{"compound": "Cl⁺ fragment ion production via e⁻ + SiF2Cl2 → SiF2Cl + Cl⁺ + 2e⁻ in the gas phase", "method": "ωB97M-V//ωB97X-D3(BJ)", "remark": "not checked against measurements", "0 K thermochemical threshold energy [eV]": 17.98}